At the r2SCAN level, Rh3Ir (I4/mmm) shows a volume per atom of 13.8 Å3/atom.

At the r2SCAN level, Ag15In4Sn (P4/mmm) shows a DOS at E_F with SOC of 0.27 per eV per atom.